DFT results

When rhombohedral SrNiF<sub>6</sub>(11-20) on top of TiO<sub>2</sub>(100) [P4<sub>2</sub>/mnm] is calculated with r²SCAN+rVV10, the work of separation is 0.215 J/m², the shortest distance across is 2.36 Å and the interface dipole is -0.190 eV.

When trigonal Nd<sub>2</sub>O<sub>2</sub>Se(0001)/cubic Si(111), fit 2 is calculated with r²SCAN+rVV10 with HSE06 band edges (remark: 4f levels left out), the valence offset (film less substrate) is -1.65 eV and the conduction offset (film less substrate) is 0.214 eV.

We ran r²SCAN+rVV10 on hexagonal ZrNi<sub>3</sub>(0001) on top of tetragonal Hf<sub>2</sub>Ge(112) and found that its work of separation is 3.82 J/m², its shortest distance across is 2.43 Å and its contact potential is 0.999 eV.

We ran r²SCAN+rVV10 on tetragonal Ba<sub>2</sub>ZrO<sub>4</sub>(001) on top of cubic NbRuSb(110) and found that its work of separation is 1.38 J/m², its shortest distance across is 1.87 Å and its interface dipole is -3.82 eV.

When monoclinic Cu<sub>6</sub>Sn<sub>5</sub>(100) on top of cubic VH<sub>2</sub>(110) is calculated with r²SCAN+rVV10, the work of separation is 1.85 J/m², the shortest distance across is 1.67 Å and the contact potential is 0.604 eV.

We ran derived from HSE06 and from an estimate of the branch point (r²SCAN+rVV10) on In<sub>7</sub>GaP<sub>8</sub> [F-43m] and found that its shifted height of the branch point above the conduction-band bottom is -0.705 eV.

We ran r2SCAN on La8Pb5Ge [I-4] and found that its calculated band gap is 0.00 eV.

We ran r²SCAN+rVV10 on tetragonal FeF<sub>2</sub>(110) on top of monoclinic HgCdO<sub>2</sub>(100) and found that its work of separation is 1.53 J/m², its shortest distance across is 1.95 Å and its interface dipole is -0.0286 eV.

When cubic CsF(110) on top of bixbyite Lu<sub>2</sub>O<sub>3</sub>(110) is calculated with r²SCAN+rVV10, the work of separation is 0.960 J/m², the shortest distance across is 2.10 Å and the interface dipole is -1.66 eV.

We ran r2SCAN on monoclinic RbTaO<sub>3</sub> and found that its net magnetic moment is 0.00 μB/atom.

When orthorhombic CaSO<sub>4</sub>(010)/monoclinic BiVO<sub>4</sub>(010) is calculated with r²SCAN+rVV10 with HSE06 band edges, the valence offset (film less substrate) is -0.719 eV and the conduction offset (film less substrate) is 4.36 eV.

When La0.5Bi0.5ScO3/BaTiO3 on CaSnO3(001) is calculated with a dielectric-dependent hybrid+SOC (remark: this method failed a lab check: barrier for electrons), the electron barrier from the first layer into the second is -1.40 eV.

When antiferroelectric PbZrO<sub>3</sub>(100) on top of cubic Ge(100), fit 3 is calculated with r²SCAN+rVV10, the work of separation is 0.509 J/m², the shortest distance across is 1.96 Å and the interface dipole is -1.18 eV.

When cubic TmAu(110) on top of cubic TaN(100), fit 2 is calculated with r²SCAN+rVV10, the work of separation is 2.18 J/m², the shortest distance across is 2.33 Å and the contact potential is 0.462 eV.

When the polar orthorhombic hafnia-structured HfO<sub>2</sub>(110)/Ag(001) interface is calculated with r²SCAN+rVV10 with HSE06 band edges, the electron barrier is 2.81 eV.

When the LiF(001)/Ni(111) interface is calculated with r²SCAN+rVV10 (remark: this method failed a lab check: a work of adhesion's change between two substrates), the work of separation is 0.400 J/m², the work of adhesion (at most twice the metal's surface energy) is 0.404 J/m² and the contact angle is 147 degrees.

When face-centered cubic Al(110) on top of orthorhombic Sb<sub>2</sub>Se<sub>3</sub>(100), fit 2 is calculated with r²SCAN+rVV10, the shortest distance across is 2.39 Å and the interface dipole is 0.0199 eV.

We ran r²SCAN+rVV10 on bilayer NbFeTe<sub>3</sub> and found that its normal stiffness is 48.2 GPa/nm, its shear stiffness is 22.6 GPa/nm and its gap between the layers' outermost nuclei is 2.67 Å.

We ran r²SCAN+rVV10 on bct In(001) on top of cubic Mg<sub>3</sub>NF<sub>3</sub>(100) and found that its shortest distance across is 2.47 Å and its interface dipole is 1.45 eV.

When α-Co<sub>2</sub>Si(101) on top of tetragonal ScVO<sub>4</sub>(101) is calculated with r²SCAN+rVV10, the shortest distance across is 1.78 Å and the interface dipole is 1.33 eV.

We ran r²SCAN+rVV10 on rhombohedral KNdTe<sub>2</sub>(0001) on top of hexagonal MoTe<sub>2</sub>(0001) and found that its work of separation is 0.225 J/m², its shortest distance across is 3.47 Å and its interface dipole is -1.51 eV.

We ran r²SCAN+rVV10 on orthorhombic LaRh(010) on top of tetragonal SnO<sub>2</sub>(110) (remark: this method failed a lab check: work of separation) and found that its work of separation is 2.28 J/m².

When the body-centered cubic Nb(110)/orthorhombic SrBi<sub>2</sub>Ta<sub>2</sub>O<sub>9</sub>(110) interface is calculated with r²SCAN+rVV10 with HSE06 band edges (remark: this method failed a lab check: a barrier's change between two metals on one substrate), the electron barrier is 0.675 eV and the hole barrier is 3.06 eV.

When the hexagonal Dy(10-11)/cubic KHgF<sub>3</sub>(110) interface is calculated with r²SCAN+rVV10 with HSE06 band edges (remark: this method failed a lab check: a barrier's change between two metals on one substrate; 4f levels left out), the electron barrier is -0.0256 eV and the hole barrier is 2.19 eV.

When TaSi<sub>2</sub> on CdS(10-10) is calculated with r2SCAN, the interface energy is 1.67 J/m².

When P-3m1 SnSe2(0001) on Pna21 MgGeN2(100) is calculated with r²SCAN+rVV10, the work of separation is 0.630 J/m², the shortest distance across is 1.91 Å and the interface dipole is 0.927 eV.

We ran r²SCAN+rVV10 on α-Ti<sub>3</sub>SiC<sub>2</sub>(0001) on top of cubic SrTiO<sub>3</sub>(100) (remark: this method failed a lab check: work of separation) and found that its work of separation is 3.22 J/m².

We ran r²SCAN+rVV10 with HSE06 band edges on B1 MgO(100)/cubic CdS(100) and found that its valence offset (film less substrate) is -0.711 eV and its conduction offset (film less substrate) is 3.87 eV.

When the interface of AlSb<sub>0.5625</sub>As<sub>0.4375</sub> with GaSb<sub>0.375</sub>As<sub>0.625</sub> grown on InP(001) is calculated with HSE06+SOC, the electron barrier from the first layer into the second is -0.484 eV, the hole barrier from the first layer into the second is -0.358 eV, the calculated first layer's gap is 1.48 eV and the calculated second layer's gap is 0.637 eV.

We ran HSE06 with r²SCAN's spin-orbit shift on a ZrNI/In2Se3-up van der Waals heterostructure (remark: unreliable, as it has next to no gap) and found that its calculated lower sheet's gap is 1.50 eV and its calculated upper sheet's gap is 1.17 eV.

We ran r²SCAN+rVV10 with HSE06 band edges on Fm-3m CdO(100) on P43212 SiO2(001) and found that its valence offset (film less substrate) is 2.64 eV and its conduction offset (film less substrate) is -4.07 eV.

We ran r²SCAN+rVV10 with HSE06 band edges on cubic NaCl(100)/orthorhombic CaSnO<sub>3</sub>(010) and found that its valence offset (film less substrate) is -0.593 eV and its conduction offset (film less substrate) is 1.88 eV.